Computed values

Within r2SCAN, HfZrO4 in P21/c is found to have a D_calc of 7.27 g/cm³, a formation energy ΔE_cp relative to the most competing phases of 52 meV atom⁻¹ and a cohesive energy of 7.62 eV per atom.
Ge1 O4 Pb1 in I-4 was studied in r2SCAN, where its D_calc equals 5.09 g/cm³, its formation energy ΔE_cp relative to the most competing phases equals 240 meV atom⁻¹ and its cohesive energy equals 4.18 eV per atom.
Within r2SCAN, Ce2In3Ge3 in P1 is found to have a D_calc of 6.91 g/cm³, a formation energy ΔE_cp relative to the most competing phases of 96 meV atom⁻¹, a cohesive energy of 3.79 eV per atom and an electronic density of states at the Fermi level N(E_F) of 0.44 per eV per atom.
Within PBEsol, Bi1 O4 Te1 in Cc is found to have a D_calc of 7.96 g/cm³ and a formation energy ΔE_cp relative to the most competing phases of -20 meV atom⁻¹.
Ca3 Li2 P4 Zn2 in P-3m1 was studied in r²SCAN+rVV10, where its D_calc equals 3.10 g/cm³, its formation energy ΔE_cp relative to the most competing phases equals 28 meV atom⁻¹ and its cohesive energy equals 3.51 eV per atom.
Within r²SCAN+rVV10, Ba2 Br6 V1 in P2_1/c is found to have a D_calc of 4.73 g/cm³, a formation energy ΔE_cp relative to the most competing phases of 7 meV atom⁻¹ and a cohesive energy of 4.16 eV per atom.
Within r2SCAN, Cl1 K1 O4 in Pnma is found to have a D_calc of 2.57 g/cm³, a formation energy ΔE_cp relative to the most competing phases of 48 meV atom⁻¹ and a cohesive energy of 2.94 eV per atom. In the lab, it shows a density of 2.52 g/cm³ (orthorhombic).
Cu3 Ga1 Te4 in I-42m was studied in r²SCAN+rVV10, where its D_calc equals 6.24 g/cm³, its formation energy ΔE_cp relative to the most competing phases equals 5 meV atom⁻¹, its cohesive energy equals 3.37 eV per atom and its electronic density of states at the Fermi level N(E_F) equals 0.61 per eV per atom.
Ca2 Cl7 Na3 in Cmc2_1 was studied in r2SCAN, where its D_calc equals 2.15 g/cm³, its formation energy ΔE_cp relative to the most competing phases equals 22 meV atom⁻¹ and its cohesive energy equals 3.77 eV per atom.
Within r²SCAN+rVV10, As1 Cd1 Ge1 P1 in I2_12_12_1 is found to have a D_calc of 5.14 g/cm³, a formation energy ΔE_cp relative to the most competing phases of 5 meV atom⁻¹ and a cohesive energy of 3.14 eV per atom.
As1 Ni1 O4 in I4_1md was studied in r²SCAN+U, where its D_calc equals 5.85 g/cm³ and its formation energy ΔE_cp relative to the most competing phases equals 104 meV atom⁻¹.
Within r²SCAN+rVV10, Ge3 Se2 Te1 in P3m1 is found to have a D_calc of 5.74 g/cm³, a formation energy ΔE_cp relative to the most competing phases of 56 meV atom⁻¹ and a cohesive energy of 3.47 eV per atom.
Within rev-vdW-DF2, Mo1 Nb1 Se4 in P-6m2 is found to have a D_calc of 6.66 g/cm³, a formation energy ΔE_cp relative to the most competing phases of 14 meV atom⁻¹ and an electronic density of states at the Fermi level N(E_F) of 0.49 per eV per atom.
Within r2SCAN, Cu2 Mg1 Si1 in Fm-3m is found to have a D_calc of 5.66 g/cm³, a formation energy ΔE_cp relative to the most competing phases of 181 meV atom⁻¹, a cohesive energy of 3.56 eV per atom and an electronic density of states at the Fermi level N(E_F) of 0.18 per eV per atom.
O1 Te1 Th1 in P4/nmm was studied in r2SCAN, where its D_calc equals 8.52 g/cm³, its formation energy ΔE_cp relative to the most competing phases equals -92 meV atom⁻¹ and its cohesive energy equals 6.58 eV per atom. Experiment gives it a density of 9.72 g/cm³ (PbFCl type, X-ray density, X-ray diffraction).
Within r²SCAN+rVV10, Ag2 Cu1 Ta1 Te4 in P-42m is found to have a D_calc of 6.79 g/cm³, a formation energy ΔE_cp relative to the most competing phases of -4 meV atom⁻¹ and a cohesive energy of 3.85 eV per atom.
Within r2SCAN, Ca1 Ge4 O9 in P321 is found to have a D_calc of 4.60 g/cm³, a formation energy ΔE_cp relative to the most competing phases of 54 meV atom⁻¹ and a cohesive energy of 5.11 eV per atom. In the lab, Ca1 Ge4 O9 (hexagonal) shows a density of 4.61 g/cm³.
Within r2SCAN, Mg2Zn3SeS4 in I-4m2 is found to have a D_calc of 3.51 g/cm³, a formation energy ΔE_cp relative to the most competing phases of 41 meV atom⁻¹ and a cohesive energy of 3.41 eV per atom.
LiCaSb in Pnma was studied in r2SCAN, where its D_calc equals 3.80 g/cm³, its formation energy ΔE_cp relative to the most competing phases equals -85 meV atom⁻¹ and its cohesive energy equals 3.18 eV per atom.
Ba2 La1 O6 Ru1 in C2/m was studied in r2SCAN, where its D_calc equals 6.47 g/cm³, its formation energy ΔE_cp relative to the most competing phases equals -32 meV atom⁻¹ and its cohesive energy equals 5.78 eV per atom.
Be1 Cl4 Tl2 in P2_1/m was studied in r²SCAN+rVV10, where its D_calc equals 5.11 g/cm³, its formation energy ΔE_cp relative to the most competing phases equals -9 meV atom⁻¹ and its cohesive energy equals 3.43 eV per atom.
Within PBEsol, Zr5CuIn3 in P63/mcm is found to have a D_calc of 7.68 g/cm³, a formation energy ΔE_cp relative to the most competing phases of 48 meV atom⁻¹ and an electronic density of states at the Fermi level N(E_F) of 1.07 per eV per atom.
black dioptase (CuSiO3) in R-3 was studied in r²SCAN+U, where its D_calc equals 2.97 g/cm³ and its formation energy ΔE_cp relative to the most competing phases equals 36 meV atom⁻¹.
Na5 Pb1 in C2/m was studied in r2SCAN, where its D_calc equals 2.84 g/cm³, its formation energy ΔE_cp relative to the most competing phases equals 40 meV atom⁻¹, its cohesive energy equals 1.50 eV per atom and its electronic density of states at the Fermi level N(E_F) equals 0.39 per eV per atom.
MnP-type MoAs was studied in PBEsol, where its D_calc equals 8.95 g/cm³, its formation energy ΔE_cp relative to the most competing phases equals 35 meV atom⁻¹ and its electronic density of states at the Fermi level N(E_F) equals 0.55 per eV per atom.
Within r2SCAN, Ba1 Cu2 Se2 in I4/mmm is found to have a D_calc of 6.52 g/cm³, a formation energy ΔE_cp relative to the most competing phases of 28 meV atom⁻¹ and a cohesive energy of 4.00 eV per atom.
Cu1 Pd2 Si4 in R-3m was studied in r2SCAN, where its D_calc equals 6.09 g/cm³, its formation energy ΔE_cp relative to the most competing phases equals 170 meV atom⁻¹, its cohesive energy equals 4.53 eV per atom and its electronic density of states at the Fermi level N(E_F) equals 0.31 per eV per atom.
Cr2VTe4 in C2/m was studied in r²SCAN+rVV10, where its D_calc equals 6.43 g/cm³, its formation energy ΔE_cp relative to the most competing phases equals 3 meV atom⁻¹, its cohesive energy equals 3.71 eV per atom and its electronic density of states at the Fermi level N(E_F) equals 0.37 per eV per atom.
Ca2 O8 Ti3 in C2/m was studied in r2SCAN, where its D_calc equals 3.66 g/cm³, its formation energy ΔE_cp relative to the most competing phases equals 9 meV atom⁻¹ and its cohesive energy equals 6.56 eV per atom.
Within r2SCAN, Al1 Cu1 Nb1 in Amm2 is found to have a D_calc of 6.99 g/cm³, a formation energy ΔE_cp relative to the most competing phases of 35 meV atom⁻¹, a cohesive energy of 4.97 eV per atom and an electronic density of states at the Fermi level N(E_F) of 0.47 per eV per atom.
Within r2SCAN, Lu2 O2 Se1 in P-3m1 is found to have a D_calc of 9.45 g/cm³, a formation energy ΔE_cp relative to the most competing phases of -75 meV atom⁻¹ and a cohesive energy of 6.72 eV per atom.
Cr2AlC MAX phase in P63/mmc was studied in r2SCAN, where its D_calc equals 5.26 g/cm³, its formation energy ΔE_cp relative to the most competing phases equals -14 meV atom⁻¹, its cohesive energy equals 4.67 eV per atom and its electronic density of states at the Fermi level N(E_F) equals 0.44 per eV per atom. When it is measured, the density is 5.24 g/cm³ (211 MAX phase).